formula	case	functional	remark	Rh 3d5/2 core-level binding energy relative to EF (calibrated against one experimental peak) [eV]	Rh 3d5/2 CLS relative to the substrate component [eV]
bare Rh(111)	surface Rh atom (bonded to 9 Rh, and to F of the adsorbate; level with the adsorbate-free surface's top heavy atom; one of 2 alike) beside intact adsorbed TaF5, coverage 1.01 per nm²	RPBE ΔSCF on r2SCAN+rVV10 geometries	its lab check passed, but had no case like this	306.95	-0.27